Computed values

Compound  Symmetry  Case  Functional  Remark  Result
gas-phase ligand exchange between SiBr4 and Al(C2H5)3 to form SiBr3CH2CH3 and Al(C2H5)2Br  -  -  PBE0-D3(BJ)//ωB97X-D3(BJ)  not checked against measurements  enthalpy of reaction at 298 K -124.9 kJ/mol
amorphous indium gallium zinc oxide with an atomic ratio of In:Ga:Zn = 1:4:1  -  Ga atom (bonded to 4 O; 3.40 Å from the defect) at interstitial H (charge -1; as H on metal; nearest metals Zn at 1.7 Å, In at 1.8 Å, Ga at 2.8 Å, Ga at 2.9 Å and Ga at 3.4 Å)  r²SCAN  not checked against measurements; a learned potential made the glass; usually not the lowest form at this charge; without the cell's charged background, about 0.2 eV higher per unit of positive charge; with the core hole its sign may differ  Ga 1s BE shift (initial state only) vs. mean Ga BE of the defect-free film -0.21 eV; initial-state Ga 1s core-level binding energy shift relative to the same atom in the defect-free structure -0.11 eV
indium gallium oxide (amorphous, 3 In per 1 Ga)  -  In atom (bonded to 4 O; 3.92 Å from the defect) at interstitial H (charge -1; as H on metal; nearest metals In at 1.8 Å, In at 2.1 Å, In at 2.3 Å, In at 2.8 Å and In at 3.5 Å)  r²SCAN  not checked against measurements; a learned potential made the glass; usually not the lowest form at this charge; without the cell's charged background, about 0.2 eV higher per unit of positive charge; with the core hole its sign may differ  In 1s BE shift (initial state only) vs. mean In BE of the defect-free film 0.38 eV; initial-state In 1s core-level binding energy shift relative to the same atom in the defect-free structure -0.04 eV
gaseous Co(C2Me2)(CO)2(NO)  -  name: (2-butyne)dicarbonyl(nitrosyl)cobalt  G0W0@ωB97X-D3(BJ)//ωB97X-D3(BJ)  not checked against measurements; spin-contaminated  ionisation energy of occupied level 31, counted from the highest, degenerate levels grouped 22.5 eV; ionisation energy of occupied level 32, counted from the highest, degenerate levels grouped 24.3 eV; ionisation energy of occupied level 33, counted from the highest, degenerate levels grouped 25.5 eV; ionisation energy of occupied level 34, counted from the highest, degenerate levels grouped 34.7 eV; ionisation energy of occupied level 35, counted from the highest, degenerate levels grouped 35.4 eV
interstitial oxygen near the interface between amorphous La2O3 and the underlying amorphous SiO2  -  within the a-La2O3 film, 4.4 Å away from interface no. 1, (2 La, 1 Si)-coordinated at net charge +2, (2 La, 1 Si)-coordinated at net charge -2  TASK  one site in one model; one charge is only metastable; includes a wider rearrangement of the stack; the defect moves or rebonds away from this site; not converged with the cell's size; its depth differs with its charge; the same calculation in HSE06 missed its lab check  ε(+1/0) − E_VBM, a-La2O3 -0.14 eV
the reaction CH2NH2* → CH2NH* + H* on Al-terminated NiAl(100)  -  -  harmonic transition-state theory on rev-vdW-DF2  this method missed its lab check on barriers  lg(k_fwd/s⁻¹) at 200 °C 5.4; lg(k_fwd/s⁻¹) at 300 °C 6.7; lg(k_fwd/s⁻¹) at 400 °C 7.7; log10 of the site-normalized backward rate constant in s⁻¹ at unit coverages, 300 °C 1.5
tungstenite (tungsten disulfide)  P6_3/mmc, hexagonal  N incorporated on the S sublattice (N_S), net spin moment: 1 μB for charge 0, 0 μB for charge -1  DD-r2SCAN  depends on the cell's size; such barriers missed their lab check, and real ones can be far lower  Marcus hole-capture barrier, q = -1 0.78 eV
indium zinc oxide (amorphous, 1 In per 5 Zn)  -  Zn atom (bonded to 3 O and 1 H; to 4 O without the defect; 1.69 Å from the defect) at an O vacancy holding one H (charge +1; as H on metal; the missing O was bonded to 4 Zn; nearest metals Zn at 1.9 Å, Zn at 2.0 Å, Zn at 2.2 Å, Zn at 2.3 Å and Zn at 2.7 Å)  HSE06 on r2SCAN geometries  such values missed their lab check; a learned potential made the glass  ⁶⁷Zn NQCC (C_Q) 8.5 MHz
indium gallium oxide (amorphous, 1 In per 5 Ga)  -  Ga atom (with a share of the trapped electrons; neighbours O at 1.84, 1.91 and 1.97 Å; nearest metal Ga at 2.43 Å; 1.39 Å from the defect) at an O vacancy with one H 2.9 Å away (charge -1; as H on metal; the missing O was bonded to 4 Ga; the metals nearest to the vacant site are Ga at 1.4 Å, Ga at 1.5 Å, Ga at 2.4 Å, Ga at 3.5 Å and Ga at 3.8 Å)  r²SCAN  not checked against measurements; a learned potential made the glass; metals trap two of the electrons, and in HSE06 such forms are almost never as stable as charge +1; without the cell's charged background, about 0.2 eV higher per unit of positive charge; with the core hole its sign may differ  Ga 1s BE shift (initial state only) vs. mean Ga BE of the defect-free film -0.22 eV; initial-state Ga 1s core-level binding energy shift relative to the same atom in the defect-free structure -0.17 eV
Sb/Au(111) (single adatom, B step, triangular microfacet)  -  -  transition-state theory on r2SCAN+rVV10  this method missed its lab check on barriers  per-path rate constant for hopping along the foot of the step at 25 °C 43000 s⁻¹; per-path rate constant for hopping along the foot of the step at 100 °C 1.4e+06 s⁻¹; per-path rate constant for hopping along the foot of the step at 250 °C 7.4e+07 s⁻¹; per-path rate constant for hopping along the foot of the step at 400 °C 6.7e+08 s⁻¹
tetragonal polymorph of Hf0.5Zr0.5O2 (P42/nmc) with 6.25% of its cation sites taken by Ge and 6.25% by Ti  -  unstressed, disorder represented by a single Hf14Zr14Ge2Ti2O64 quasirandom cell  HSE06 on r2SCAN+rVV10 geometries  the same calculation in r2SCAN+rVV10 missed its lab check  energy difference from the polar Pca2_1 phase, E − E(Pca2_1) -3.7 meV per formula unit
amorphous indium gallium zinc oxide with an atomic ratio of In:Ga:Zn = 1:3:6  -  O atom (bonded to 2 Ga and 2 Zn; to 1 Ga and 2 Zn without the defect; 3.23 Å from the defect) at an O vacancy (charge 0; the missing O was bonded to 1 Ga and 2 Zn; nearest metals Zn at 1.3 Å, Ga at 1.6 Å, Ga at 2.8 Å, Zn at 2.9 Å and Zn at 3.4 Å)  HSE06 on r2SCAN geometries  such values missed their lab check; a learned potential made the glass  ¹⁷O NMR quadrupolar coupling parameter C_Q 2.73 MHz
W(110) with half a monolayer of O adsorbed at three-fold hollows in a (2×1) pattern  -  surface O atom (bonded to 3 W, and to Si of the adsorbate; 0.2 Å above the adsorbate-free surface's top heavy atom) beside reacted SiMe3Cl (split into C3H9Si (on O) and Cl (on W)), adsorption density 0.88 nm⁻²  RPBE ΔSCF on r2SCAN+rVV10 geometries  its lab check passed, but had no case like this; other products may be lower  O 1s BE (vs. E_F, one-point calibration to experiment) 531.69 eV
clean a-Al2O3 slab  -  surface Al atom (bonded to 3 O, and to C of the adsorbate; 0.1 Å below the adsorbate-free surface's top heavy atom) beside reacted InMe3 (split into C2H6In (on O) and CH3 (on Al)), adsorption density 0.90 nm⁻²  HSE06 ΔSCF on r2SCAN+rVV10 geometries  its lab check passed, but had no case like this; one small patch, and a learned potential made the glass; its calibration, in a metal, may not carry over; other products may be lower  Al 2p3/2 binding energy (referenced to the vacuum level of the adsorbate-free surface, calibrated to one measured line) 79.04 eV
Pd2Si (palladium silicide)  P-62m, hexagonal  structure type Fe2P, tensile axis ∥ [0001], other σ_ij = 0  r²SCAN  past the first instability in r2SCAN  true stress in tension at 27.5% strain 21.3 GPa; true stress in tension at 30% strain 22.1 GPa; true stress in tension at 32.5% strain 22.6 GPa; true stress in tension at 35% strain 23.1 GPa; true stress in tension at 37.5% strain 23.4 GPa; true stress in tension at 40% strain 23.6 GPa
silicon dangling bond with back bonds to two oxygen atoms and one silicon atom near the interface of SiO2 with Si0.75Ge0.25(110) strained to match the silicon lattice  -  1.4 Å into the amorphous SiO2 from interface 1, total charge 0, reaction: Si• + NH3 → Si-NH2 + H  RPBE  one path at one site in one model; the bonds that change differ from those named; the released atom ends up bonded, not free; only one step of a longer route, starting from an intermediate; not checked against measurements  E_TS − E_FS 0.54 eV
amorphous In2O3  -  O atom (bonded to 4 In at 2.13 to 2.35 Å), defect-free, quenched sample 5  LAK on r2SCAN geometries  such values missed their lab check; a learned potential made the glass  ¹⁷O NMR quadrupolar coupling parameter C_Q -1.24 MHz
Si on Ga's site with added H near the interface of pseudomorphic Al0.25Ga0.75N on GaN(0001)  -  4.2 Å into the Al0.25Ga0.75N from interface 1, the Ga face, (0001), of GaN against Al0.25Ga0.75N  HSE06  one site in one model; one charge is only metastable; the passivant doesn't stay bonded at the defect; its depth differs with its charge; this method missed its lab check  (+2/+1) charge transition level above the VBM of GaN 3.52 eV
GaP (gallium phosphide)  F-43m, cubic  P recoil, 20.6 eV PKA bonded to 4 Ga, 144-atom supercell, 0 K, recoil along [-0.08 -1 -0.75], 33° from the direction to a bonded neighbor, impact parameter 0.6 Å relative to the P atom 3.8 Å ahead, single trajectory  PBEsol on r2SCAN geometries  not checked against measurements  stored defect energy after relaxation 6.25 eV
Ge–Ge bond oxidation in Ge(GeH3)3-GeH3 (a germanium cluster model) by H2O2 in aqueous solution  -  concerted oxidation with 3 additional explicit waters, etchant concentration 1 mol L⁻¹  ωB97M-V/C-PCM//B3LYP-D4  this method missed its lab check  Gibbs free energy of activation from the separated reactants, 2 × Ge–O formed, Ge–Ge and O–O broken, T = 25 °C 179.6 kJ/mol
low-cristobalite SiO2(101) (single-silanol coverage: 4.9 nm⁻²)  -  band of the O-H stretch of OH bonded to Si (one mode per cell) at the reacting site before the step O-MoOCl3* + H → O-MoOCl2* + HCl (earlier: MoOCl4 binds at O-H and loses Cl as HCl), 1.6 nm² supercell  r2SCAN+rVV10  such values missed their lab check in r2SCAN+rVV10  ω_harm 3810 cm⁻¹; anharmonic frequency (Morse estimate) 3624 cm⁻¹; harmonic frequency with H replaced by D 2775 cm⁻¹
amorphous indium gallium zinc oxide with an atomic ratio of In:Ga:Zn = 2:1:2  -  O atom (bonded to 3 In; 1.47 Å from the defect) at interstitial H (charge +1; as a hydroxyl; nearest metals In at 2.6 Å, In at 2.7 Å, Ga at 2.7 Å, In at 2.8 Å and In at 3.0 Å)  HSE06 on r2SCAN geometries  such values missed their lab check; a learned potential made the glass  ¹⁷O NMR quadrupolar coupling parameter C_Q 2.79 MHz
indium gallium oxide (amorphous, 1 In per 1 Ga)  -  O atom (bonded to 1 In and 2 Ga; 3.35 Å from the defect) at an O vacancy (charge +2; the missing O was bonded to 3 Ga; nearest metals Ga at 2.0 Å, Ga at 2.2 Å, Ga at 2.3 Å, Ga at 3.2 Å and In at 3.5 Å)  r²SCAN  such values missed their lab check; a learned potential made the glass  ¹⁷O NMR quadrupolar coupling parameter C_Q 5.50 MHz; electric field gradient asymmetry parameter 0.58
(0001)-oriented β-Si3N4 with 6.0 NH2 and 6.0 NH surface species per nm²  -  band of the N-H stretch of weakly hydrogen-bonded NH bonded to Ru and Si (one mode per cell) at the reacting site after the step N-H* + RuCp2 → N-Ru(C5H5)* + CpH, 1.5 nm² supercell  GGA-PBEsol  not checked against measurements; the product may have lower forms  I_IR per cell (E ⊥ surface) 0.0 km/mol